P in No. 166, at 2 GPa | SCAN+rVV10 | CBM effective mass: 0.33 mₑ [measured: P (black phosphorus, Cmce) at ambient pressure: electron mass = 0.33 m_e (single crystal, cyclotron mass, field perpendicular to ac plane, 10.4 meV, cyclotron resonance)]
S$_5$SnSr$_4$ in No. 87 | r2SCAN | CBM effective mass: 0.26 mₑ
CaGe2S3 in P-3m1 | r2SCAN+SOC | CBM effective mass: 0.26 mₑ
PbS$_2$Sn in No. 38 | v2-sregTM | CBM effective mass: 0.22 mₑ
ordered GeS$_{0.5}$Se$_{0.5}$ in No. 31, biaxially strained by -0.8% in the (010) plane | MS2 (remark: doubtful) | CBM effective mass: 0.30 mₑ
3R-CuInO$_2$, strained +1.12% in shear between [0001] and [11$\bar{2}$0] | vdW-DF-cx | CBM effective mass: 0.49 mₑ
C$_4$H$_4$O$_2$ in No. 2 | MN15-L (remark: doubtful) | CBM effective mass: 2.20 mₑ
Cd$_2$O$_4$Ti in No. 95, with the lattice vectors of Zn$_2$TiO$_4$ | PBEsol | CBM effective mass: 0.74 mₑ
Hf$_2$PtS$_6$ in No. 12, at 6 GPa | optB88-vdW (remark: doubtful) | CBM effective mass: 0.42 mₑ
YHfNO2 in I212121 | MS2 | CBM effective mass: 0.56 mₑ
In$_2$Te$_5$ in No. 36 | r2SCAN+rVV10 | CBM effective mass: 0.27 mₑ
C$_5$H$_{10}$N$_2$Te$_2$ in No. 15, at 6 GPa | rVV10 | CBM effective mass: 1.03 mₑ
Li8TeSe3O16 in P2 | LDA | CBM effective mass: 0.79 mₑ
MgAg2SiTe4 in #121, [110] axis strained by -1.5%, remaining dimensions unchanged | LDA | CBM effective mass: 0.09 mₑ
MgPb3TeS2Se in P1, at 1.5 GPa | vdW-DF-cx | CBM effective mass: 0.25 mₑ
PdRb$_2$S$_2$ in No. 36 | vdW-DF3-opt1 | CBM effective mass: 0.76 mₑ
CSe$_2$ in No. 205, at 6 GPa | mBJ | CBM effective mass: 1.39 mₑ
AlO$_3$Sb in No. 160 | PBEsol | CBM effective mass: 0.39 mₑ
Ba$_3$HfMn$_2$O$_9$ in No. 156 | rSCAN (remark: doubtful) | CBM effective mass: 0.59 mₑ
Ba$_3$O$_9$Ti$_2$Zr in No. 25, biaxially strained by +3% in the (010) plane | PBEsol | CBM effective mass: 0.79 mₑ
O$_3$Se in No. 63, at 1 GPa | r2SCAN+D3(BJ) | CBM effective mass: 0.62 mₑ
O$_3$SSn in No. 11, with the lattice vectors of PbSO$_3$ | TPSS | CBM effective mass: 0.62 mₑ
FeN3O3Br in P63mc, at 2 GPa | HSE06+D3 (remark: doubtful) | CBM effective mass: 4.84 mₑ
Li$_4$Nb$_4$O$_7$S in No. 8 | r2SCAN | CBM effective mass: 2.21 mₑ